First-principles data

A neutral vacancy on the As sublattice (site 3 of 5) in AlGa$_4$As$_5$ (space group Cm) (30 atoms/cell) was studied in LDA, where its calculated widest gap near the Fermi level equals 0.401 eV and its calculated gap between filled and empty levels equals 0.000 eV. When Al0.2Ga0.8As (alloy, F-43m) is measured, the band gap is 1.76 eV (film, low temperature, -400 mV bias, photocurrent onset).
Within LDA, Ge$_2$SiN$_4$ (space group Cc) is found to have a calculated widest gap near the Fermi level of 2.664 eV and a calculated gap between filled and empty levels of 2.664 eV.